In2SeS [P63mc], sheet, 1 layer | r2SCAN+D3(BJ) | CBM effective mass: 0.23 m0
trigonal tricalcium dinitride (Ca3N2) [P-3m1, trigonal], (11-20) surface, 9.6 Å film | HSEsol (remark: doubtful: it includes the strain energy of another functional's geometry) | surface energy γ: 1.1 J/m2
monoclinic Nb10Mo [C2/m, monoclinic], neutral O interstitial, 33-atom cell, Nb-rich | HSE06 (remark: doubtful: it includes the strain energy of another functional's geometry) | defect formation enthalpy ΔH_f: -4.1 eV
Zr4Ti4CuAg3 [I4mm] | PBEsol | density ρ: 7.217 g cm⁻³ | average nearest-neighbor distance: 2.797 Å | lattice constant a: 4.862 Å | lattice parameter c: 18.37 Å | average distance between Ag and its 14 nearest neighbours: 3.061 Å | average distance between Cu and its 14 nearest neighbours: 3.047 Å
cubic NbGe [P2_13, cubic] | PET-OMAD-S (machine-learned potential) | atomic volume: 17 Å³ per atom
Zn2In2O5 [R3m] | r2SCAN+D3(BJ)-ATM | m_h* (harmonic average over directions): 1.930 m0
rhombohedral ordered Rb0.8K0.2H [R-3m, rhombohedral] | SevenNet-0 (machine-learned potential) | bulk modulus B_0: 15 GPa
trigonal CsRhSe2 [P-3m1, trigonal], (11-20) surface, 11.6 Å film | HISS | valence band maximum below the vacuum level: 3.7 eV
orthorhombic Ba2Y2AgAuTe6 [Amm2, orthorhombic] | PBEsol | E_form: -1.3 eV/atom
trigonal La2LuScO6 [P3m1, trigonal], (11-20) surface, 5.6 Å film | HSE06 | valence band maximum below the vacuum level: 4.8 eV
VNiGa [P63/mmc], (10-10) surface, 10.7 Å film | LDA (remark: doubtful: it includes the strain energy of another functional's geometry) | surface energy γ: 2.5 J/m2
YZrGe, (100) film, about 8 Å thick (on the ordered crystal's own axes) | PBEsol | near-Fermi-level density of states (DOS, window half-width ≈ 0.2 eV): 1.041 states/eV per atom
Nb4Ir4Ga2BiSb [I-4] | r2SCAN | m_h* (harmonic average over directions): 0.459 m0 | mixing enthalpy with respect to I-42d Nb2Ir2GaBi and I-42d Nb2Ir2GaSb: 1.620 meV per atom
Co8Fe5RuNi2 [Fmm2] | HSE06 (remark: doubtful: it includes the strain energy of another functional's geometry) | mixing enthalpy with respect to P-4m2 Co4Fe3Ni and P-4m2 Co4Ru3Ni: 4.847 meV per atom
rhombohedral BaBiO3 [R-3], (11-20) surface, 12.4 Å film | PBEsol | EA: 4.5 eV
tetragonal La2Rh4AuAs3 [P-4m2, tetragonal] | r2SCAN | lattice constant a: 4.235 Å | lattice parameter c: 10.54 Å